DFT results

Task: estimate the DFT (PBEsol) result for Hf2NbMo3N6 in No. 189.
Answer: density of states within about 0.4 eV of the Fermi level 0.291 states/eV per atom, shear modulus (Hill average) 204.2 GPa, Young's modulus (Hill average) 507.5 GPa, highest zone-centre vibration of the computed cell 602.0 cm⁻¹, energy of mixing from NbMoN2 and HfMoN2 in the P-6m2 structure -14.06 meV/atom and Poisson's ratio (Hill average) 0.243

Task: estimate the vdW-DF-cx result for cobalt incorporated on the chromium sublattice (CoCr) in ThCr4Al8 in No. 139 (with 25% cobalt).
Answer: density of states within about 0.4 eV of the Fermi level 0.715 states/eV per atom, spin polarisation near the Fermi level -6.71 %, net spin moment of the cell 4.316 μB and largest spin moment on one atom 2.214 μB

Task: estimate the r2SCAN meta-GGA result for a nanosheet of ZrTaSnSe6.
Answer: density of states within about 0.4 eV of the Fermi level 0.255 states/eV per atom

Q: What does DFT (PBEsol) give for neutral ruthenium on the bismuth site (RuBi) in BiRuO3 in No. 161 (30 atoms per supercell)?
A: The density of states within about 0.4 eV of the Fermi level is 0.573 states/eV per atom.

Q: What does r2SCAN meta-GGA give for hafnium incorporated on the titanium sublattice (HfTi) in TiSnS4 in No. 10 (1/4 substitution)?
A: The density of states within about 0.4 eV of the Fermi level is 0.105 states/eV per atom.

Task: estimate the optB86b-vdW result for aluminum incorporated on the germanium sublattice (AlGe) (site 5 of 5) in Sn3Ge5CSi3 in No. 156 (with 6.67% aluminum).
Answer: density of states within about 0.4 eV of the Fermi level 0.105 states/eV per atom

Q: What does r2SCAN meta-GGA give for Ti2CN in No. 123?
A: The density of states within about 0.4 eV of the Fermi level is 0.290 states/eV per atom.

Q: What does DFT (PBE) give for neutral chromium on the niobium site (CrNb) in Z-phase NbCrN (24 atoms per supercell)?
A: The density of states within about 0.4 eV of the Fermi level is 0.469 states/eV per atom, the spin polarisation near the Fermi level is 11.49 %, the net spin moment of the cell is 1.85 μB and the largest spin moment on one atom is 2.083 μB.

Task: estimate the r2SCAN+rVV10 result for S substituting for Br in MnNbBr6 in P-31m (16.7% S).
Answer: density of states within about 0.4 eV of the Fermi level 0.066 states/eV per atom, spin polarisation near the Fermi level 23.92 %, net spin moment of the cell 5 μB and largest spin moment on one atom 4.388 μB

Task: estimate the DFT (PBEsol) result for Zr substituting for Ti (site 2 of 2) in Ti4Si3Ge in Fmmm (1 in 16).
Answer: density of states within about 0.4 eV of the Fermi level 0.608 states/eV per atom

Task: estimate the r2SCAN meta-GGA result for zirconium incorporated on the hafnium sublattice (ZrHf) in HfMoN2 in No. 187 (with 11.1% zirconium).
Answer: density of states within about 0.4 eV of the Fermi level 0.259 states/eV per atom

Q: What does DFT-LDA give for TiHfSe4 in P-3m1?
A: The density of states within about 0.4 eV of the Fermi level is 0.252 states/eV per atom.